Calculated properties

Formula, Space group, System, Method, Remark, Result
Cl-passivated Si(111) (one Cl per top-layer Si), -, "recoil ejection of SiCl from the surface, kick along the outward normal to the group SiCl as a whole, which has 3 Si-Si bonds to the surface and whose Si lies 2.06 Å below the highest atom, 1.15 nm² cell at 0 K", RPBE on r2SCAN geometries, the same calculation in r2SCAN missed its lab check on differences between elements' cohesive energies, frozen-atom removal energy (to take neutral SiCl far away with every atom frozen) 5.08 eV
solid C20H40Cl2N4Si2 (SMILES CC(C)(C)N1C=CN(C(C)(C)C)[Si]1(Cl)[Si]1(Cl)N(C(C)(C)C)C=CN1C(C)(C)C), -, "molecular crystal, space group P21/c, 4 formula units per primitive cell", rev-vdW-DF2, this method missed its lab check on differences between like compounds; this functional's sublimation energies depend on the pseudopotentials, static sublimation energy (no vibrations) 137.1 kJ/mol; sublimation enthalpy at 298 K (estimated as the static energy minus 2RT) 132.1 kJ/mol; energy to separate the crystal into unrelaxed molecules 144.0 kJ/mol; energy change of a free molecule on relaxing from its shape in the crystal -6.9 kJ/mol
Si DB backed by three N atoms near the interface of Si3N4 with the polar faces of GaN, -, "5.1 Å into the amorphous Si3N4 from interface 2, the N face, (000-1), of GaN against Si3N4, total charge +1, reaction: Si-H + H on an anion → bare Si + H2", r²SCAN, one path at one site in one model; the H2 is bound to the site; not checked against measurements, forward barrier 1.98 eV; reverse barrier 0.03 eV; reaction energy (final less initial state) 1.95 eV
reaction CO* → C* + O* on Si-terminated C54-TiSi2(111), -, -, optB88-vdW//rev-vdW-DF2, "the same calculation in rev-vdW-DF2 missed its lab check; the surface itself rearranges; a much lower path may exist; only an estimate, as no saddle converged", activation barrier from the adsorbed reactant 0.97 eV; energy of the transition state relative to the gas-phase reactant -0.32 eV
Ni2Al3, P-3m1, "C migration by the interstitial mechanism, at the highest saddle for diffusion in three dimensions, C next to 2 Ni and 3 Al", r²SCAN, -, Bader charge of C -1.91 e; Bader volume of C 13.8 Å³
the gas-phase abstraction Pt(MeCp)(CH3)3 + CH3 → Pt(cyclo[C(CH2)CHCHCHCH])(CH3)3 + CH4, -, -, r2SCAN-D4//ωB97X-D3(BJ), the same calculation in ωB97M-V missed its lab check on transition metals' reaction enthalpies, reaction enthalpy at 298 K -59.2 kJ/mol
bare Ru(0001) slab, -, "F atom (bonded to Mo, and to Ru of the surface; F-Mo 1.98 Å, F-surface Ru 2.15 Å; one of 3 alike) of intact adsorbed MoF6, coverage 0.99 per nm²", RPBE ΔSCF on r2SCAN+rVV10 geometries, "not checked against measurements; at best metastable, as a reacted form is lower", "core-level F 1s binding-energy shift (relative to F bonded to Mo in gaseous MoF6, after adding the adsorbate-free surface's work function) -4.07 eV"
180° wall between polar domains on the (21-30) plane of wurtzite AlN, -, "an IDB* with a kink every 2½ cells, whose step moves those kinks, at -3% biaxial strain across the polar axis", PBEsol, not checked against measurements, wall energy 333.1 mJ/m²; barrier for the whole wall to move one step 254.5 mJ/m²; change in polarization across the wall 297.9 μC/cm²
the gas-phase ion-pair formation e⁻ + Sc(vinyl)Cl2 → ScCl2⁺ + C2H3⁻ + e⁻, -, -, B2GP-PLYP-D3(BJ)//ωB97X-D3(BJ), not checked against measurements, thermochemical threshold energy at 0 K 10.11 eV
amorphous In-Ga oxide (In:Ga = 2:1), -, "Ga atom (bonded to 6 O; 2.64 Å from the defect) at interstitial H (charge -1; as a hydroxyl; nearest metals Ga at 2.4 Å, In at 2.5 Å, Ga at 2.6 Å, In at 2.6 Å and In at 2.7 Å)", HSE06 on r2SCAN geometries, "such values missed their lab check; a learned potential made the glass; metals trap two of the electrons, and in HSE06 such forms are almost never as stable as charge +1", quadrupole coupling C_Q of ⁷¹Ga 12.1 MHz
monoclinic HfO2, P2_1/c, "pair made of Mg replacing Hf and an O-site vacancy, charge -1, spin 1/2, on the O site with 3 Hf at a mean 2.08 Å, about C1 symmetry, nucleus: Hf with 6 O at 2.04 to 2.23 Å, 3.39 Å from the atom with the most spin", HSE06, -, net spin on the atom (in its Voronoi cell) 0.244 electrons; net s spin on the atom (in its PAW sphere) 0.004 electrons; net p spin on the atom (in its PAW sphere) 0.007 electrons; net d spin on the atom (in its PAW sphere) 0.114 electrons
"In-substituted GaN(0001) (one In at the closest equivalent top-layer position with no bond to the reaction site, surface otherwise H-covered)", -, "reaction NH3(g) + CH3* → NH2* + CH4(g) (exchange with a surface group; the molecule's H atom bonds to the surface group's C atom, and the rest of the molecule stays on the surface) at a surface Ga atom, H on three top atoms in four, a neighbouring Ga bears H, 1.05 nm² cell", RPBE//r2SCAN+rVV10, not checked against measurements, "adsorption energy before reaction (negative if bound) -1.11 eV; reaction energy (from the separated reactants to the separated products) -0.66 eV; reaction energy (from the separated reactants to the adsorbed products, before desorption) -0.04 eV"